First-principles data

cubic La12Co6Cu (space group #204)
functional: r2SCAN meta-GGA
n(La 5d) per atom summed over filled states: 2.3
centroid of the occupied La 5d PDOS (EF = 0): -1.50 eV
n(La 4f) per atom summed over filled states: 0.2
centroid of the occupied La 4f PDOS (EF = 0): -1.21 eV
n(Co 3d) per atom summed over filled states: 7.9
centroid of the occupied Co 3d PDOS (EF = 0): -1.72 eV